DFT results

With r2SCAN, we obtain for the neutral point defect V_Ir in Nb-Ir compound Nb₃Ir (Pm-3n) (calculated in a cell of 32 atoms) an average displacement of first-nearest-neighbor atoms away from the defect site of 0.014 angstrom and a max. displacement of host atoms of 0.015 angstrom.

In experiments on In (I4/mmm), the mean surface energy is 0.63 J/m² (generally measured just below melting point). Calculations on the (110) surface of In (Im-3m) (10.5 Å film) with PET-OMat-S (machine-learned potential) yield a specific surface energy of 0.27 J/m2.

Calculations on the (100) facet of MnP-type NiSi (film 7.7 angstroms in thickness) with WC (remark: doubtful) yield a density of states within about 0.2 eV of the Fermi energy of 0.567 states/eV per atom.

Calculations on the neutral point defect Wᵢ in ordered W₀.₂₅Mo₀.₇₅SeTe (P3m1) (36-atom supercell, referenced to the pure elements) with PET-MAD-S 1.6 (machine-learned potential) (remark: doubtful: it includes the strain energy of another functional's geometry) yield a formation enthalpy of 3.41 eV.

With LDA, we obtain for the (001) surface of rock-salt HfN (Fm-3m) (11.3 Å film) a density of states within about 0.2 eV of the Fermi energy of 0.314 states/eV per atom.

Calculations on ordered Ga₀.₅Al₀.₅N (Pm) with PBE yield a length of lattice vector a of 5.483 angstrom, a unit cell dimension b of 3.166 angstrom, a unit cell dimension c of 10.50 angstrom and a conventional unit cell angle β of 100.1 deg.

With PBE, we obtain for Mg2Cd (Cmcm) a length of lattice vector a of 3.248 angstrom, a unit cell dimension b of 16.08 angstrom and a unit cell dimension c of 5.015 angstrom.

Calculations on a neutral O interstitial in InGa2As3 (Pm) (24-atom cell) with r2SCAN yield a max. displacement of host atoms of 0.430 angstrom.

Calculations on a sheet of PbBr2 (Pnma) (3 layers) with rev-vdW-DF2 yield an electron affinity of 4.50 eV.

With r2SCAN, we obtain for the (010) facet of monoclinic Cu₂GeS₃ (film 16.7 angstroms in thickness) (remark: doubtful: it includes the strain energy of another functional's geometry) a specific surface energy of 0.49 J/m2.

Calculations on the neutral point defect V_Al (next to 3 As and 1 P) in Al₃PAs₂ (P3m1) (calculated in a cell of 24 atoms) with PBEsol yield an average displacement of first-nearest-neighbor atoms away from the defect site of -0.158 angstrom and a max. displacement of host atoms of 0.170 angstrom.

With PW91, we obtain for Hg substituting for Ga in In2GaAs2Sb (P3m1) (1 in 4) (remark: doubtful: it includes the strain energy of another functional's geometry) a substitution energy E_sub of 0.78 eV.

Calculations on the (100) facet of Ga₂AlNAs₂ (I-4m2) (film 5.7 angstroms in thickness) with PBE yield a specific surface energy of 0.66 J/m2.

Calculations on the point defect C_N (next to 6 Ti) in ordered Hf₀.₂Zr₀.₄Ti₀.₄N (R-3m) (doped with 6.67% carbon) with PBEsol yield a density of states within about 0.4 eV of the Fermi energy of 0.340 states/eV per atom.

With r2SCAN, we obtain for the (100) facet of ordered In₀.₈Ga₀.₂P (Imm2) (film 4.1 angstroms in thickness) (remark: doubtful: it includes the strain energy of another functional's geometry) a specific surface energy of 0.60 J/m2.

Calculations on the point defect Sn_Al (site 1 of 2) in Hg₃Al₂S₆ (mercury aluminum sulfide) (R3) (1 out of 6) with PBEsol (remark: doubtful) yield a substitution energy E_sub of 2.19 eV.

With PET-OMat-S (machine-learned potential), we obtain for W4Re3 (I4mm) a Voigt–Reuss–Hill shear modulus of 129.6 GPa, an isotropic Young's modulus in the Voigt–Reuss–Hill (VRH) scheme of 340.0 GPa, an elastic tensor component C11 of 452.2 GPa, an elastic tensor component C12 of 223.4 GPa, an elastic tensor component C13 of 230.1 GPa and an elastic tensor component C33 of 442.0 GPa.

Calculations on the neutral point defect V_Si (next to 4 Ge) in Si₂CGe (P3m1) (calculated in a cell of 32 atoms) with PBEsol yield an average displacement of first-nearest-neighbor atoms away from the defect site of -0.418 angstrom and a max. displacement of host atoms of 0.468 angstrom.

With PBE, we obtain for the point defect S_Cl (next to 4 Bi, 4 Cl, 4 F and 1 Na) in NaBiF₂Cl₂ (P4mm) (1 out of 8) a length of lattice vector a of 3.999 angstrom, a unit cell dimension c of 6.892 angstrom, a mean dopant-site bond length (CN = 13) of 3.118 angstrom and a change in cell volume per atom of 0.206 %.

Calculations on the point defect Ce_La in hexagonal La₂O₃ (1 out of 12) with PBEsol yield a net spin magnetisation per cell of 1 Bohr magnetons and a highest spin magnetic moment among all atomic sites of 0.777 Bohr magnetons.

Calculations on the (11-20) facet of Ti-Co-Al compound Ti₂Co₃Al₃ (R3m) (film 5.5 angstroms in thickness) with r2SCAN (remark: doubtful) yield a work function Φ of 3.92 eV.

Calculations on Nb substituting for W in WMoS3Se (P3m1) (1 in 4) with PBE (remark: doubtful: it includes the strain energy of another functional's geometry) yield a substitution energy E_sub of -0.80 eV.

Calculations on a neutral Se vacancy (site 1 of 2) in Pt3S2Se4 (C2/m) (27-atom cell) with PBE+D3(BJ) yield an average displacement of first-nearest-neighbor atoms away from the defect site of -0.005 angstrom and a max. displacement of host atoms of 0.085 angstrom.

Calculations on Bi₃YLu₂O₉ (bismuth yttrium lutetium oxide) (P31m) with SevenNet-0 (machine-learned potential) yield a Voigt–Reuss–Hill shear modulus of 19.89 GPa, an isotropic Young's modulus in the Voigt–Reuss–Hill (VRH) scheme of 56.77 GPa, a max. Γ phonon freq. (computed cell) of 504.6 cm-1, a Poisson's ratio (Hill) of 0.427, a longitudinal wave velocity of the polycrystalline aggregate of 4.099 km s⁻¹ and an isotropic aggregate VS of 1.464 km s⁻¹.

Calculations on the point defect Cd_In (6-fold site) in Ni-In compound Ni₂In₃ (P-3m1) (1 out of 18) with PBE yield a substitution energy E_sub of 0.25 eV.

Calculations on KSrVO₄ (potassium strontium vanadium oxide) (Pnma) with PBE yield a heat of formation of -2.67 eV atom⁻¹.

Calculations on a (001) film of NaTl (about 8 Å thick) with PBEsol yield a length of lattice vector a of 5.289 angstrom, a unit cell dimension b of 5.289 angstrom, a ⟨dNN⟩ of 3.238 angstrom and a thickness t measured between outermost atomic centres of 6.402 angstrom.

With PBE0@PBE, we obtain for a 2D form of α-TeI (2 monolayers) an electron affinity of 4.18 eV.

Calculations on the point defect In_Ga (site 2 of 2) in Ga₂AlAs₃ (gallium aluminum arsenide) (P6₃mc) (1 out of 12) with optB88-vdW (remark: doubtful: it includes the strain energy of another functional's geometry) yield a substitution energy E_sub of 0.36 eV.

Calculations on Nd substituting for Ce in CeB6 (Pm-3m) (1 in 4) with PBE (remark: doubtful) yield a spin polarization near the Fermi level of 59.10 % and a net spin magnetisation per cell of 5.127 Bohr magnetons.

With PBE, we obtain for K₂AlBZrO₆ (R3m) a volume of 14.6 Å³ per atom.

With r2SCAN, we obtain for the neutral point defect V_Hf in HfTi₂N₃ (hafnium titanium nitride) (P-3m1) (calculated in a cell of 24 atoms) a density of states within about 0.4 eV of the Fermi energy of 0.336 states/eV per atom.